DFT-r2SCAN predicts that an O atom (bonded to 2 In, 1 Ga and 1 Zn; 2.91 Å from the defect) at an O vacancy (charge 0; the missing O was bonded to 1 In and 3 Zn; nearest metals Zn at 1.7 Å, Zn at 1.9 Å, In at 2.0 Å, Zn at 2.5 Å and Ga at 3.5 Å) in amorphous InGaZnO4 (remark: such values missed their lab check; a learned potential made the glass; it may ionize in a larger cell) has a ¹⁷O quadrupolar coupling constant C_Q of -3.54 MHz and a quadrupolar asymmetry parameter η_Q of 0.80.